dissociation of adsorbed CH3CH(CH3)OH into adsorbed CH3CH(CH2)OH and H on CH2CHCHCH2-precovered Mo(110) (1.8 CH2CHCHCH2 per nm²), 1.12 nm² cell / r2SCAN+rVV10//rev-vdW-DF2 (remark: the same calculation in rev-vdW-DF2 missed its lab check on clean surfaces' barriers; the layer has a lower arrangement that the search missed; any barrier to entering the layer is left out) / saddle-point energy with respect to the gaseous reactant: -0.32 eV
H2* → 2 H* over hfac-covered Rh(211) at an hfac density of 2.2 nm⁻², 1.78 nm² cell, hfac: hexafluoroacetylacetonate / rev-vdW-DF2 (remark: this method missed its lab check on clean surfaces' barriers; the search may have missed a lower arrangement of the layer; any barrier to entering the layer is left out) / saddle-point energy with respect to the gaseous reactant: -0.30 eV
the reaction H2* → 2 H* on Ir(211) precovered with 9.1 O per nm², 1.09 nm² cell / rev-vdW-DF2 (remark: this method missed its lab check on clean surfaces' barriers; the layer has a lower arrangement that the search missed; the search may have missed a lower arrangement of the layer; the saddle is mainly another motion than the bond's breaking) / saddle-point energy with respect to the gaseous reactant: 0.03 eV
reaction Ru(EtCp)2* → Ru(EtCp)* + (EtCp)* on Ru(0001) precovered with 3.8 CO per nm², 1.59 nm² cell / r2SCAN+rVV10//rev-vdW-DF2 (remark: the same calculation in rev-vdW-DF2 missed its lab check on clean surfaces' barriers; any barrier to entering the layer is left out; the saddle is mainly another motion than the bond's breaking) / saddle-point energy with respect to the gaseous reactant: -0.89 eV